Computed values

ZrNiSi (I4/mmm, tetragonal), (001) facet, 12.9 Å thick layer by PET-OMat-S (machine-learned potential) → surface energy 1.51 J/m2
LiYF4 (I41/a), (001) surface, 5.3 Å film by HISS (remark: doubtful: it includes the strain energy of another functional's geometry) → surface energy 0.73 J/m2
V3W2Mo3 (Immm, orthorhombic), (010) facet, 10.9 Å thick layer by N12 (remark: doubtful: it includes the strain energy of another functional's geometry) → surface energy 3.17 J/m2
MnCoSn4 (I422, tetragonal), (100) facet, 12.9 Å thick layer by WC (remark: doubtful: it includes the strain energy of another functional's geometry) → surface energy 1.00 J/m2